* Sc₄InC₂Bi in P6̄m2, hexagonal: DFT-r2SCAN C 2p-band center vs. E_F (occupied states) -2.28 eV, n(Bi 6s) per atom summed over filled states 1.8, Bi 6s-band center vs. E_F (occupied states) -11.46 eV, n(Bi 6p) per atom summed over filled states 3.6, Bi 6p-band center vs. E_F (occupied states) -3.25 eV
* Ba4RhAsBr2 in P2/m: r2SCAN+rVV10 E above hull 1 meV atom⁻¹, atomization energy per atom 4.09 eV/atom, crystal density 5.09 g/cc
* SrGeTe3 in P21/c: r2SCAN+rVV10 volume per atom 36 Å³/atom
* NiRuGaAl in Pmmm, orthorhombic: DFT-r2SCAN E_form -0.6 eV/atom
* SrNi₂SnSb in P4/nmm, tetragonal: DFT-r2SCAN minimum Ni–Sb interatomic distance 2.56 angstrom, minimum Ni–Sn interatomic distance 2.60 angstrom, minimum Sr–Ni interatomic distance 3.35 angstrom
* BaAgAs2 in Cmcm: r2SCAN+rVV10 E_form -0.7 eV/atom
* RbKLiAlF₆ in R3̄m, rhombohedral: r2SCAN + SOC valence-band spin splitting 0.00 meV, k-linear spin-splitting coefficient of the valence band 0.00 eV Å, conduction band spin-splitting energy 0.00 meV, conduction-band spin-splitting coefficient α 0.00 eV Å
* AuSH in Aem2, orthorhombic: r2SCAN+rVV10 shifted to the HSE06 gap calculated absorption edge offset above E_g 0.17 eV, energy at which direct absorption first reaches 10 per micrometre 3.21 eV, α at 589 nm (direct transitions only) 0.00 per μm, photovoltaic efficiency limit of a 0.5 μm film from direct optical transitions 9.6 %
* Zr₂CoRu in P4/mmm, tetragonal: DFT-r2SCAN small-sphere absorption in water over the 400–700 nm range 10 μm²/μm³, small-sphere absorption in water over the 700–1350 nm range 5.5 μm²/μm³
* CsYIn₂Br₆ in R3, rhombohedral: r2SCAN+rVV10 mean Bader charge on cesium atoms 0.85 e, mean Bader charge on yttrium atoms 2.09 e, mean Bader charge on indium atoms 0.74 e, mean Bader charge on bromine atoms -0.74 e
* SrNpN3 in C2/m: r2SCAN + SOC valence-band spin splitting 0.00 meV, k-linear spin-splitting coefficient of the valence band 0.00 eV Å, conduction band spin-splitting energy 0.00 meV, conduction-band spin-splitting coefficient α 0.00 eV Å
* Ba2NiPdIn4 in Amm2: DFT-r2SCAN n(Ba 5p) per atom summed over filled states 5.9, Ba 5p-band center vs. E_F (occupied states) -13.95 eV, n(Ni 3d) per atom summed over filled states 9.0, Ni 3d-band center vs. E_F (occupied states) -1.43 eV, n(Pd 4d) per atom summed over filled states 9.4, Pd 4d-band center vs. E_F (occupied states) -3.09 eV
* LaZn5Al7 in Imm2: DFT-r2SCAN average volume of lanthanum atoms by Bader partitioning 22.3 Å^3, average volume of zinc atoms by Bader partitioning 17.3 Å^3, average volume of aluminum atoms by Bader partitioning 15.7 Å^3
* Y₅Bi₄S in I4/m, tetragonal: r2SCAN+rVV10 elastic constant C11 143 GPa, elastic constant C12 36.2 GPa, elastic constant C13 18.2 GPa, elastic constant C33 155 GPa, elastic constant C44 27.2 GPa, elastic constant C66 43.0 GPa
* MoMn2GaN in P4/mmm: DFT-r2SCAN real part of the dielectric function at 633 nm 5.3, dielectric loss factor ε″ at 633 nm wavelength 24
* BaCoRhO₆ in P1, triclinic: r2SCAN+U n(O 2p) per atom summed over filled states 4.8, DOS-weighted average of E − E_VBM over occupied O 2p states -2.81 eV